Calculations on Ge₁₇Se₇₄Te₉ glass with r2SCAN+rVV10 (remark: a learned potential made the glass) yield an electronic dielectric constant of 7.88 and a static dielectric constant of 12.6.

With r2SCAN+rVV10, we obtain for As₂₈Ge₃₂Se₄₀ glass (remark: a learned potential made the glass) an electronic dielectric constant of 10.2 and a static dielectric constant of 15.1.

Calculations on Si₀.₅B₀.₃₁Ti₀.₁₉O₁.₈₄₅ glass with r2SCAN+rVV10 (remark: a learned potential made the glass) yield an electronic dielectric constant of 2.53 and a static dielectric constant of 5.05.

With r2SCAN+rVV10, we obtain for Sn₀.₈Ga₀.₂O₁.₉ glass (remark: a learned potential made the glass) an electronic dielectric constant of 4.24 and a static dielectric constant of 14.5.

Calculations on Si₀.₉₅Sr₀.₀₅OxNy glass (N/(N+O) = 0.93) with r2SCAN+rVV10 (remark: a learned potential made the glass) yield an electronic dielectric constant of 4.00 and a static dielectric constant of 8.65.

Calculations on amorphous As41Se59 with r2SCAN+rVV10 (remark: a learned potential made the glass) yield an electronic dielectric constant of 8.51 and a static dielectric constant of 12.7.

With r2SCAN+rVV10, we obtain for amorphous Ge35S50Te15 (remark: a learned potential made the glass) an electronic dielectric constant of 6.37 and a static dielectric constant of 10.6.

Calculations on Si₀.₅Ca₀.₂₉B₀.₂₁O₁.₆₀₅ glass with r2SCAN+rVV10 (remark: a learned potential made the glass) yield an electronic dielectric constant of 2.41 and a static dielectric constant of 6.38.

With r2SCAN+rVV10, we obtain for Si₀.₇₈B₀.₁₃Al₀.₀₉OxNy glass (N/(N+O) = 0.1) (remark: a learned potential made the glass) an electronic dielectric constant of 2.30 and a static dielectric constant of 4.27.

With r2SCAN+rVV10, we obtain for Zr₀.₄₈Ti₀.₂₁Ga₀.₁₆Al₀.₁₅O₁.₈₄₅ glass (remark: a learned potential made the glass) an electronic dielectric constant of 4.41 and a static dielectric constant of 18.9.

With r2SCAN+rVV10, we obtain for As₀.₅Se₀.₅ glass (remark: a learned potential made the glass) an electronic dielectric constant of 8.87 and a static dielectric constant of 11.5.

Calculations on amorphous Hf32Te68 oxide with r2SCAN+rVV10 (remark: a learned potential made the glass) yield an electronic dielectric constant of 4.28 and a static dielectric constant of 18.5.

Calculations on In₀.₇₄W₀.₁₈Zn₀.₀₈O₁.₇₃ glass with r2SCAN+rVV10 (remark: a learned potential made the glass) yield an electronic dielectric constant of 4.33 and a static dielectric constant of 19.0.

With r2SCAN+rVV10, we obtain for Sn₀.₆₇Ga₀.₁₉Zn₀.₁₄O₁.₇₆₅ glass (remark: a learned potential made the glass) an electronic dielectric constant of 4.22 and a static dielectric constant of 15.2.

With r2SCAN+rVV10, we obtain for Hf₀.₅₂Sc₀.₄₈OxNy glass (N/(N+O) = 0.5) (remark: a learned potential made the glass) an electronic dielectric constant of 5.95 and a static dielectric constant of 25.2.

Calculations on Ba₀.₃₈B₀.₃₁Si₀.₃₁O₁.₄₆₅ glass with r2SCAN+rVV10 (remark: a learned potential made the glass) yield an electronic dielectric constant of 2.70 and a static dielectric constant of 9.19.

Calculations on amorphous Al61Ba39 oxynitride with 17% N with r2SCAN+rVV10 (remark: a learned potential made the glass) yield an electronic dielectric constant of 3.30 and a static dielectric constant of 12.8.

Calculations on Si₀.₇₈Al₀.₁₄B₀.₀₈OxNy glass (N/(N+O) = 0.14) with r2SCAN+rVV10 (remark: a learned potential made the glass) yield an electronic dielectric constant of 2.42 and a static dielectric constant of 4.77.

With r2SCAN+rVV10, we obtain for Zr₀.₃₁Hf₀.₂₈Ta₀.₂₃Ti₀.₁₈O₂.₁₁₅ glass (remark: a learned potential made the glass) an electronic dielectric constant of 4.61 and a static dielectric constant of 21.5.

With r2SCAN+rVV10, we obtain for As₂₇Ge₂₁Se₃₄Si₁₈ glass (remark: a learned potential made the glass) an electronic dielectric constant of 10.5 and a static dielectric constant of 15.6.

With r2SCAN+rVV10, we obtain for amorphous Si62Al20B12P6 oxide (remark: a learned potential made the glass) an electronic dielectric constant of 2.21 and a static dielectric constant of 4.22.

Calculations on Sn0.79In0.21O1.9 glass with r2SCAN+rVV10 (remark: a learned potential made the glass) yield an electronic dielectric constant of 4.38 and a static dielectric constant of 16.0.

With r2SCAN+rVV10, we obtain for In₀.₅Sn₀.₂₇Ga₀.₁₄Al₀.₀₉O₁.₆₃₅ glass (remark: a learned potential made the glass) an electronic dielectric constant of 4.15 and a static dielectric constant of 16.2.

With r2SCAN+rVV10, we obtain for Ti₀.₈Nb₀.₂O₂.₁ glass (remark: a learned potential made the glass) an electronic dielectric constant of 5.42 and a static dielectric constant of 31.5.

Calculations on amorphous In46Ge22Sn19Zn13 oxide with r2SCAN+rVV10 (remark: a learned potential made the glass) yield an electronic dielectric constant of 4.17 and a static dielectric constant of 14.9.

Calculations on amorphous Si38H29C21N12 at 2.510 g/cm³ with r2SCAN+rVV10 (remark: a learned potential made the glass) yield an electronic dielectric constant of 5.64 and a static dielectric constant of 9.09.

With r2SCAN+rVV10, we obtain for amorphous Zn67In33 oxide (remark: a learned potential made the glass) an electronic dielectric constant of 4.49 and a static dielectric constant of 14.7.

Calculations on amorphous Ta59Y22Al19 oxide with r2SCAN+rVV10 (remark: a learned potential made the glass) yield an electronic dielectric constant of 3.98 and a static dielectric constant of 17.3.

Calculations on Zn₀.₅₄In₀.₂₂Sn₀.₁₉Ga₀.₀₅O₁.₃₂₅ glass with r2SCAN+rVV10 (remark: a learned potential made the glass) yield an electronic dielectric constant of 4.32 and a static dielectric constant of 14.6.

With r2SCAN+rVV10, we obtain for amorphous Si43Y26Al24B7 oxynitride with 20% N (remark: a learned potential made the glass) an electronic dielectric constant of 3.14 and a static dielectric constant of 9.63.

With r2SCAN+rVV10, we obtain for Si₀.₈Al₀.₁₂Ca₀.₀₈O₁.₈₆ glass (remark: a learned potential made the glass) an electronic dielectric constant of 2.25 and a static dielectric constant of 4.69.

With r2SCAN+rVV10, we obtain for La₀.₆₁Nb₀.₃₉O₁.₈₉ glass (remark: a learned potential made the glass) an electronic dielectric constant of 4.34 and a static dielectric constant of 24.6.